First-principles data

1. orthorhombic ZnAl2GeN4 (Pmn2_1), temperature: 300: r²SCAN maximum directional lattice thermal conductivity at room temperature from the Boltzmann transport equation with r2SCAN 74.87 W/mK, mean κ_lat at room temperature with no phonon–isotope scattering (r2SCAN phonon BTE) 76.00 W/mK, proportion of heat-carrying phonon scattering due to four-phonon interactions in an r2SCAN BTE calculation at room temperature 2.7 %, cutoff MFP giving half of the total lattice thermal conductivity at room temperature by the BTE with the r2SCAN meta-GGA 601.0 nm, lattice thermal conductivity along the a axis at room temperature from the Boltzmann transport equation with r2SCAN 74.87 W/mK, lattice thermal cond. κ_latt ∥ b (T = 300 K, r2SCAN, Boltzmann eq.) 64.16 W/mK
2. orthorhombic BaMg2O3 (Immm): r²SCAN maximum directional lattice thermal conductivity at room temperature from the Boltzmann transport equation with r2SCAN 11.16 W/mK
3. monoclinic BaTe3O8 (C2/c): r²SCAN maximum directional lattice thermal conductivity at room temperature from the Boltzmann transport equation with r2SCAN 4.98 W/mK
4. monoclinic TiSn9O20 (C2/m): r²SCAN+rVV10 maximum directional lattice thermal conductivity at room temperature from the Boltzmann transport equation with r2SCAN 28.67 W/mK
5. ZnGa4As4S (R3m): r²SCAN maximum directional lattice thermal conductivity at room temperature from the Boltzmann transport equation with r2SCAN 22.27 W/mK
6. tetragonal Cu2BeGeSe4 (I-4), temperature: 300: r²SCAN maximum directional lattice thermal conductivity at room temperature from the Boltzmann transport equation with r2SCAN 7.70 W/mK, mean κ_lat at room temperature with no phonon–isotope scattering (r2SCAN phonon BTE) 7.75 W/mK, proportion of heat-carrying phonon scattering due to four-phonon interactions in an r2SCAN BTE calculation at room temperature 13.1 %, cutoff MFP giving half of the total lattice thermal conductivity at room temperature by the BTE with the r2SCAN meta-GGA 136.0 nm, lattice thermal conductivity along the a axis at room temperature from the Boltzmann transport equation with r2SCAN 7.62 W/mK, lattice thermal cond. κ_latt ∥ b (T = 300 K, r2SCAN, Boltzmann eq.) 7.62 W/mK
7. tetragonal ordered MgSn0.5Ge0.5P2 (I-4): r²SCAN maximum directional lattice thermal conductivity at room temperature from the Boltzmann transport equation with r2SCAN 19.20 W/mK
8. orthorhombic CdGeAsP (I2_12_12_1): r²SCAN maximum directional lattice thermal conductivity at room temperature from the Boltzmann transport equation with r2SCAN 8.60 W/mK
9. tetragonal NdBiO2Cl2 (P4mm): r²SCAN maximum directional lattice thermal conductivity at room temperature from the Boltzmann transport equation with r2SCAN 4.53 W/mK
10. Cd3Te2Se (Cc): r²SCAN maximum directional lattice thermal conductivity at room temperature from the Boltzmann transport equation with r2SCAN 4.31 W/mK
11. monazite-type LaAsO4 (P21/c): r²SCAN maximum directional lattice thermal conductivity at room temperature from the Boltzmann transport equation with r2SCAN 3.11 W/mK
12. Mg3ZnSe4 (Pmn21), temperature: 300: r²SCAN maximum directional lattice thermal conductivity at room temperature from the Boltzmann transport equation with r2SCAN 12.66 W/mK, mean κ_lat at room temperature with no phonon–isotope scattering (r2SCAN phonon BTE) 13.03 W/mK, proportion of heat-carrying phonon scattering due to four-phonon interactions in an r2SCAN BTE calculation at room temperature 15.4 %, cutoff MFP giving half of the total lattice thermal conductivity at room temperature by the BTE with the r2SCAN meta-GGA 121.0 nm, lattice thermal conductivity along the a axis at room temperature from the Boltzmann transport equation with r2SCAN 12.41 W/mK, lattice thermal cond. κ_latt ∥ b (T = 300 K, r2SCAN, Boltzmann eq.) 11.84 W/mK
13. tetragonal Ge3P4 (I-42m), temperature: 300: r²SCAN maximum directional lattice thermal conductivity at room temperature from the Boltzmann transport equation with r2SCAN 21.99 W/mK, mean κ_lat at room temperature with no phonon–isotope scattering (r2SCAN phonon BTE) 23.71 W/mK, proportion of heat-carrying phonon scattering due to four-phonon interactions in an r2SCAN BTE calculation at room temperature 5.0 %, cutoff MFP giving half of the total lattice thermal conductivity at room temperature by the BTE with the r2SCAN meta-GGA 110.1 nm, lattice thermal conductivity along the a axis at room temperature from the Boltzmann transport equation with r2SCAN 20.81 W/mK, lattice thermal cond. κ_latt ∥ b (T = 300 K, r2SCAN, Boltzmann eq.) 20.81 W/mK
14. Zn3Hf2O7 (Cmc21): r²SCAN maximum directional lattice thermal conductivity at room temperature from the Boltzmann transport equation with r2SCAN 3.41 W/mK
15. monoclinic MgTeO4 (P2_1/c), temperature: 300: r²SCAN+rVV10 maximum directional lattice thermal conductivity at room temperature from the Boltzmann transport equation with r2SCAN 26.70 W/mK, mean κ_lat at room temperature with no phonon–isotope scattering (r2SCAN phonon BTE) 20.55 W/mK, proportion of heat-carrying phonon scattering due to four-phonon interactions in an r2SCAN BTE calculation at room temperature 3.3 %, cutoff MFP giving half of the total lattice thermal conductivity at room temperature by the BTE with the r2SCAN meta-GGA 55.8 nm, lattice thermal conductivity along the a axis at room temperature from the Boltzmann transport equation with r2SCAN 20.77 W/mK, lattice thermal cond. κ_latt ∥ b (T = 300 K, r2SCAN, Boltzmann eq.) 18.80 W/mK
16. MgAgAs-type TiPtGe: r²SCAN maximum directional lattice thermal conductivity at room temperature from the Boltzmann transport equation with r2SCAN 27.06 W/mK
17. orthorhombic CaBi4O9 (Cmc2_1), temperature: 300: r²SCAN maximum directional lattice thermal conductivity at room temperature from the Boltzmann transport equation with r2SCAN 2.59 W/mK, mean κ_lat at room temperature with no phonon–isotope scattering (r2SCAN phonon BTE) 1.93 W/mK, proportion of heat-carrying phonon scattering due to four-phonon interactions in an r2SCAN BTE calculation at room temperature 12.1 %, cutoff MFP giving half of the total lattice thermal conductivity at room temperature by the BTE with the r2SCAN meta-GGA 9.5 nm, lattice thermal conductivity along the a axis at room temperature from the Boltzmann transport equation with r2SCAN 1.17 W/mK, lattice thermal cond. κ_latt ∥ b (T = 300 K, r2SCAN, Boltzmann eq.) 2.03 W/mK
18. akimotoite (MgSiO3) (R-3): r²SCAN maximum directional lattice thermal conductivity at room temperature from the Boltzmann transport equation with r2SCAN 28.09 W/mK, r2SCAN gain in phonon thermal conductivity at room temperature with all elements monoisotopic 2.04 %
19. tetragonal ordered Cd0.75Zn0.25S (I-42m): r²SCAN maximum directional lattice thermal conductivity at room temperature from the Boltzmann transport equation with r2SCAN 9.90 W/mK
20. PrVO4 (I41/amd): r²SCAN maximum directional lattice thermal conductivity at room temperature from the Boltzmann transport equation with r2SCAN 11.17 W/mK
21. rock-salt SrSe (Fm-3m): r²SCAN+rVV10 maximum directional lattice thermal conductivity at room temperature from the Boltzmann transport equation with r2SCAN 17.67 W/mK
22. triclinic BaBS3 (P1): r²SCAN maximum directional lattice thermal conductivity at room temperature from the Boltzmann transport equation with r2SCAN 0.72 W/mK
23. tetragonal ZnAl2Te4 (I-4): r²SCAN maximum directional lattice thermal conductivity at room temperature from the Boltzmann transport equation with r2SCAN 6.60 W/mK
24. hexagonal PbS2 (P6_3mc): r²SCAN+rVV10 maximum directional lattice thermal conductivity at room temperature from the Boltzmann transport equation with r2SCAN 5.43 W/mK